{"compound": "cubic BaSnO3", "space_group": "Pm-3m", "method": "an optimally tuned hybrid (PBE-based)", "tuned percentage of short-range HF exchange [%]": 24.9, "spread of the WF selected for tuning [Å²]": 1.00}
{"compound": "TeO2", "space_group": "Fdd2", "method": "r2SCAN+rVV10", "pressure derivative of the average refractive index (dn/dP) [10⁻³ per GPa]": 19.30, "maximum acousto-optic figure of merit M2 for longitudinal waves [10⁻¹⁵ s³/kg]": 27.6, "max. Brillouin FOM (n⁷p²/ρv) [10⁻⁹ m² s/kg]": 361}
{"compound": "CsLuO2", "space_group": "Ima2", "method": "r2SCAN", "remark": "without LO-TO splitting", "maximum zone-center phonon frequency (no LO-TO splitting) [cm-1]": 724}
{"compound": "AsRhSb", "space_group": "No. 14", "method": "r2SCAN", "enthalpy of formation [eV atom⁻¹]": -0.5}
{"compound": "Be2P3Si", "space_group": "No. 44", "method": "r2SCAN", "crystal density [g cm⁻³]": 2.38, "decomposition energy ΔEd (compound minus competing phases) [meV/atom]": 128, "cohesive energy Ec [eV atom⁻¹]": 4.03, "total density of states (TDOS) at EF [per eV per atom]": 0.27}
{"compound": "GeINaO6", "space_group": "No. 149", "method": "r2SCAN", "enthalpy of formation [eV atom⁻¹]": -1.1}
{"compound": "YRu4P12", "space_group": "Im-3", "method": "PBEsol", "full-QHA αV/3 at 300 K (PBEsol) [ppm/°C]": 7.4, "magnitude ratio of negative to positive mode contributions to the CTE at 300 K (PBEsol) [%]": 0.0}
{"compound": "BeBrCl", "space_group": "Pmm2", "method": "HSE06", "computed minimum direct band gap [eV]": 5.39}